Calculated properties

SiO2 (P213), uniaxial strain ε = +1.2% along [110] by PET-OMat-S+D3(BJ) (machine-learned potential) -> energy relative to the unstrained cell -5.776 meV/atom, uniaxial stress, positive in tension 1.030 GPa